{"formula": "AgIn3As2S2", "sg": "P-4m2", "xc": "GW (G0W0 from HSE06)", "calculated min. direct gap [eV]": 0.97, "calculated band gap with SOC [eV]": 0.94, "calculated minimum direct band gap with spin-orbit coupling [eV]": 0.94}
{"formula": "Mg-Zr compound Mg4Zr3", "sg": "I4/mmm", "xc": "r2SCAN meta-GGA", "position of the lowest plasmon resonance [eV]": 12.73, "energy width ΔE of the hyperbolic window [eV]": 0.00}
{"formula": "Fe(O2)F2", "sg": "P-1", "xc": "r2SCAN+U+rVV10 shifted to the HSE06 gap", "principal refractive index at 589 nm (30° from a)": 1.47, "refractive index at 589 nm at 62° to the c axis": 1.48, "refractive index at 589 nm at 29° to the c axis": 1.68}
{"formula": "CrNiRhPt", "sg": "Pmmm", "xc": "r2SCAN meta-GGA", "electric field gradient asymmetry η at the chromium nucleus": 0.46, "electric field gradient asymmetry η at the nickel nucleus": 0.10}
{"formula": "Cr-Ni-Zn compound CrNi6Zn", "sg": "P4/mmm", "xc": "r2SCAN meta-GGA", "mean spins by Hirshfeld partitioning (Cr) [μB]": 2.35}
{"formula": "anorthite (CaAl2Si2O8)", "sg": "P-1", "xc": "r2SCAN meta-GGA", "Fröhlich α (holes)": 14.6}
{"formula": "Sr8AsN4", "sg": "F-43m", "xc": "r2SCAN+rVV10", "calculated VBM–CBM gap [eV]": 0.60}
{"formula": "titanium tin oxide (Ti7Sn3O20)", "sg": "Cmmm", "xc": "r2SCAN + SOC", "intrinsic S at T = 900 K (DOS scattering model) [uV/K]": -278}
{"formula": "Au-Ga compound AuGa", "sg": "Cmcm", "case": "197Au nuclear gamma resonance (NGR) spectrum", "xc": "r2SCAN meta-GGA", "Mössbauer quadrupole splitting of gold [mm/s]": 2.87, "electric field gradient (EFG) Vzz at gold nuclei [×10²¹ V/m²]": 25.9, "electric field gradient asymmetry η at the gold nucleus": 0.51}
{"formula": "Sr4PSe2", "sg": "Cmcm", "xc": "r2SCAN+rVV10", "net magnetic moment μ [Bohr magnetons per atom]": 0.00}
{"formula": "BaWO4", "sg": "P21/c", "case": "N on O's site, site 4e at 0.22 0.73 0.55", "xc": "r2SCAN with HSE06 band edges", "(+/-) charge transition level above the VBM [eV]": 2.16, "(+/-) charge transition level below the CBM [eV]": 2.97}
{"formula": "Ca-Mg-Ni compound Ca3MgNi", "sg": "C2/m", "xc": "r2SCAN meta-GGA", "absolute value of the nuclear quadrupole coupling constant of nickel [MHz]": 2.38, "highest ν_NQR(Ni) [MHz]": 1.25}
{"formula": "cesium cadmium ruthenium bromide (CsCdRuBr6)", "sg": "C2", "xc": "r2SCAN+rVV10 shifted to the HSE06 gap", "photon energy at which the direct absorption coefficient reaches 10 μm⁻¹ [eV]": 3.59}
{"formula": "Ag2MnSiS4", "sg": "I-42m", "xc": "r2SCAN + SOC", "orbital moment μL of Mn for spins parallel to the a axis [Bohr magnetons]": 0.003, "orbital moment per Mn atom for M ∥ [0 0.90 1] [Bohr magnetons]": 0.005}
{"formula": "bismuth scandium selenide (BiScSe3)", "sg": "R3m", "xc": "r2SCAN+rVV10", "square root of the c-axis mean-square displacement (MSD) of Bi at 298 K [Å]": 0.127, "298 K rms displacement ⟨u_⊥c²⟩^(1/2) of bismuth atoms [Å]": 0.094, "square root of the c-axis mean-square displacement (MSD) of Sc at 298 K [Å]": 0.102, "298 K rms displacement ⟨u_⊥c²⟩^(1/2) of scandium atoms [Å]": 0.091, "square root of the c-axis mean-square displacement (MSD) of Se at 298 K [Å]": 0.104, "298 K rms displacement ⟨u_⊥c²⟩^(1/2) of selenium atoms [Å]": 0.094}
{"formula": "Zn4MnTe4Se", "sg": "I-4", "xc": "r2SCAN+rVV10", "square root of the c-axis mean-square displacement (MSD) of Zn at 298 K [Å]": 0.123, "298 K rms displacement ⟨u_⊥c²⟩^(1/2) of zinc atoms [Å]": 0.124, "square root of the c-axis mean-square displacement (MSD) of Mn at 298 K [Å]": 0.126, "298 K rms displacement ⟨u_⊥c²⟩^(1/2) of manganese atoms [Å]": 0.125, "square root of the c-axis mean-square displacement (MSD) of Te at 298 K [Å]": 0.108, "298 K rms displacement ⟨u_⊥c²⟩^(1/2) of tellurium atoms [Å]": 0.109}
{"formula": "MnNiGe", "sg": "P-62m", "xc": "r2SCAN + SOC", "orbital moment μL of Mn for spins parallel to the c axis [Bohr magnetons]": 0.014, "orbital moment μL of Mn for spins parallel to the a axis [Bohr magnetons]": 0.014}
{"formula": "Y-Pt-In-Sn compound Y3PtIn3Sn2", "sg": "P-62m", "case": "neutral V_Sn center, Sn-rich", "xc": "r2SCAN meta-GGA", "remark": "ends as Pt on Sn's site, 4.9 Å from a vacancy of Pt", "ΔM_net [Bohr magnetons]": 0.0}
{"formula": "Hf-Mn-Pt compound HfMn2Pt5", "sg": "I4/mmm", "xc": "r2SCAN + SOC", "orbital moment μL of Hf for spins parallel to the c axis [Bohr magnetons]": -0.012, "orbital moment μL of Mn for spins parallel to the c axis [Bohr magnetons]": 0.037, "orbital moment μL of Hf for spins parallel to the a axis [Bohr magnetons]": -0.014, "orbital moment μL of Mn for spins parallel to the a axis [Bohr magnetons]": 0.030}
{"formula": "sodium mercury arsenide (Na4HgAs2)", "sg": "R-3m", "xc": "r2SCAN+rVV10 shifted to the HSE06 gap", "linear absorption coefficient (direct transitions, 589 nm) [per μm]": 4.3}
{"formula": "silver zinc indium sulfide (AgZn3InS5)", "sg": "P1", "case": "Mn_Zn center, site 1a at 0.5 0.94 0.79, in the growth that favours it most", "xc": "r2SCAN with HSE06 band edges", "formation energy for EF in the middle of the band gap [eV]": 0.04}
{"formula": "lanthanum gold tin sulfide (La3AuSnS7)", "sg": "P63", "case": "mobile electrons", "xc": "r2SCAN + SOC", "maximum PF/τ at 600 K [×10¹⁰ W/(m K² s)]": 24, "maximum PF/τ at 900 K [×10¹⁰ W/(m K² s)]": 25}
{"formula": "lanthanum titanium vanadium oxide (La2TiVO6)", "sg": "P21/c", "xc": "r2SCAN + SOC", "MAE/V [MJ/m³]": 0.0068, "magnetic anisotropy energy (MAE) [meV per magnetic atom]": 0.0052}
{"formula": "La3BCCl3", "sg": "P-1", "xc": "r2SCAN meta-GGA", "heat of formation [eV per atom]": -1.73}
{"formula": "Mn-Co compound MnCo3", "sg": "Immm", "xc": "r2SCAN + SOC", "MAE/V [MJ/m³]": 0.32, "magnetic anisotropy energy (MAE) [meV per magnetic atom]": 0.023, "magnetocrystalline anisotropy field μ₀H_A [T]": 0.35, "magnetic hardness parameter √(K/(μ₀M_s²))": 0.28, "upper bound on (BH)_max [kJ/m³]": 547}
{"formula": "V-Mo-Co-Pt compound VMoCoPt", "sg": "Pmmm", "xc": "r2SCAN meta-GGA", "mean spins by Hirshfeld partitioning (Co) [μB]": 1.24}
{"formula": "Na2Tl2IrO6", "sg": "C2/m", "case": "193Ir Mössbauer spectrum", "xc": "r2SCAN meta-GGA", "Mössbauer quadrupole splitting of iridium [mm/s]": 2.19, "electric field gradient (EFG) Vzz at iridium nuclei [×10²¹ V/m²]": 13.9, "electric field gradient asymmetry η at the iridium nucleus": 0.37}
{"formula": "CuAu-ordered InAlAs2", "sg": "P-4m2", "case": "interstitial Al, in the growth that favours it most", "xc": "r2SCAN+rVV10 with HSE06 band edges", "remark": "further charges may be stable", "formation energy (charge +1, Fermi level at VBM) [eV]": 2.24}
{"formula": "amorphous Nb0.6Hf0.4O2.3 on Si", "xc": "r2SCAN with hybrid band edges", "remark": "a learned potential made the glass; this method failed its lab check", "conduction band offset (insulator minus the semiconductor) [eV]": 0.20}
{"formula": "LaCo2As2", "sg": "P4/nmm", "xc": "r2SCAN + SOC", "orbital moment μL of La for spins parallel to the c axis [Bohr magnetons]": -0.004, "orbital moment μL of La for spins parallel to the a axis [Bohr magnetons]": -0.007}
{"formula": "lithium nickel aluminum oxide (Li2NiAlO4)", "sg": "P2/m", "xc": "r2SCAN+U", "net magnetic moment μ [Bohr magnetons per atom]": 0.00}
{"formula": "Ca-In-Ga compound Ca2In9Ga", "sg": "P4/mmm", "xc": "r2SCAN meta-GGA", "remark": "metallic, and in good metals electrons carry most of the heat", "K/G": 4.61, "longitudinal sound velocity vL [km/s]": 2.89, "shear wave velocity [km/s]": 1.18, "average acoustic velocity [km/s]": 1.34, "Debye temp. [K]": 136, "amorphous limit of the lattice thermal conductivity [W m-1 K-1]": 0.34}